Calculated properties

Within HSE06 on r2SCAN geometries, an O atom (bonded to 2 In, 1 Ga and 1 Zn at 1.88 to 2.21 Å) in amorphous InGaZnO4 of low density (5.24 g/cm³) (defect-free, quenched sample 3) (remark: such values missed their lab check; a learned potential made the glass) is found to have a ¹⁷O quadrupolar coupling constant C_Q of 3.01 MHz.